Simulation summary

We ran DFT (PBE) on YInN2 (P4/mmm) and found that its volume is 14 Å³ per atom.

We ran DFT (PBE) on Co3IrCr3C7 (Cmcm) and found that its volume is 10 Å³ per atom.